| Crystal | Space group | Case | Functional | Remark | Conduction band minimum below the vacuum level [eV] |
|---|---|---|---|---|---|
| AlSCl | - | two-dimensional crystal | HSEsol | doubtful | 4.11 |
| GeO | Imm2 | two-dimensional crystal, 4 layers | HSE | - | 2.90 |